Calculations on an O atom (bonded to C, and to Hf of the surface) of intact adsorbed Mo(CO)6 on amorphous HfO2 with 6.7 F per nm² (coverage 0.84 per nm²) with r²SCAN ΔSCF on r²SCAN+rVV10 geometries (remark: its lab check passed, but had no case like this; one small patch, and a learned potential made the glass; the surface is metastable, as it has a lower form) yield an O 1s core-level binding energy (CLBE, from the surface's pre-adsorption vacuum level, aligned to one measured peak) of 539.78 eV, a binding energy offset of the oxygen 1s photoemission peak from the substrate's own peak of 4.15 eV, an initial-state part of BE(O 1s) − BE(substrate O 1s) of 3.51 eV and a screening component of the substrate-referenced oxygen 1s binding-energy shift of 0.64 eV.